First-principles data

Calculations on an S vacancy with added Cl near the interface of amorphous HfO2 on monolayer WS2 (1.5 Å into the monolayer WS2 from interface 1) with HSE06+D3(BJ) (remark: one site in one model; a metastable level; includes a wider rearrangement of the stack; its depth differs with its charge; this method missed its lab check) yield a trap level Et(0/-1) measured from EV of the WS2 monolayer of 1.36 eV.